{"compound": "AcScPuO6", "space_group": "P-31c, No. 163", "method": "r²SCAN+U", "E_f [eV/atom]": -3.33}
{"compound": "Ca2RhCuSn4", "space_group": "Amm2, No. 38", "method": "r2SCAN meta-GGA", "E_f [eV/atom]": -0.53}
{"compound": "YHfCu", "space_group": "Cmcm, No. 63", "method": "r2SCAN meta-GGA", "E_f [eV/atom]": -0.10}
{"compound": "LiV2F10·2H2O", "space_group": "P1, No. 1", "method": "r²SCAN+U+rVV10", "E_f [eV/atom]": -2.36}